Rh2TiSi (I4/mmm, tetragonal) by r2SCAN meta-GGA → cell length a 3.933 Å, c lattice constant 7.028 Å
β-PtO2 (Pnnm), (100) surface, 13.4 Å film by HSE06 hybrid DFT → E_vac − E_VBM 7.18 eV
ZnBeGe2As4 (I-4, tetragonal) by HSE06 hybrid DFT → conduction-band effective mass 0.21 mₑ
Co7P4 (P-6m2, hexagonal), neutral Co-site vacancy (12-fold site), 33-site supercell, μ_Co at the Co-rich limit by r2SCAN meta-GGA (remark: doubtful: it includes the strain energy of another functional's geometry) → E_f -1.22 eV
SnCd3Se4 (100) surface (I-42m, tetragonal), film thickness 12.5 Å by AM05 → electron affinity (EA) 4.61 eV
Al2AsSb (Amm2), (110) surface, 7.7 Å film by N12-SX → workfunction 4.27 eV
anti-ThCr2Si2-type BiLa2O2, neutral O-site vacancy, pure-element reservoirs, 25-atom supercell by SCAN+rVV10 (remark: doubtful: it includes the strain energy of another functional's geometry) → E_f 6.38 eV
VMg2Br6 (C2/m, monoclinic) by rev-vdW-DF2 → cell volume per atom 26.2 Å^3/atom
VTiO4 (Pnc2, orthorhombic) by vdW-DF2 → DOS within ~0.4 eV of E_F 0.419 states/eV per atom, spin polarization around the Fermi energy 91.93 %, largest on-site spin moment 0.943 μB
Ag2S3 (010) surface (Fdd2, orthorhombic), film thickness 12.3 Å by PBEsol+D3 → E_vac − E_VBM 5.24 eV
Cd5S4Se (100) surface (I-4, tetragonal), film thickness 13.9 Å by DFT-LDA → electron affinity (EA) 5.14 eV
Ti3Se5Te (P31m, trigonal) by BEEF-vdW → cell volume per atom 24.8 Å^3/atom